DFT results

Within HSE06-D3(BJ)//r2SCAN+rVV10, the reaction SiH3CH3(g) → SiH2CH3* + H* (dissociative adsorption) at the two atoms of one dimer (bare Si and bare Si) on clean Si(001)-2×1 at an in-plane strain of +3.0% (2.51 nm² cell) (remark: not checked against measurements) is found to have an E_ads of the unreacted molecule (negative = bound) of -0.72 eV and a reaction energy ΔE, separated reactants → product of -2.45 eV. Within r2SCAN+rVV10, the ligand transfer O* + SOCl2 → O-SOCl* + Cl*, which hands Cl to a top Si atom (originally bonded to 4 O) on amorphous SiO2 containing 1.4 free OH per nm² (1.45 nm² cell) (remark: not checked against measurements; one patch of a glass that a learned potential made; the site is in a strained three-membered ring; the surface is metastable, as it has a lower form) is found to have an adsorption energy E_ads prior to reaction, with negative values for exothermic adsorption of -0.75 eV and a ΔE_rxn (separated reactants → product) of -1.38 eV.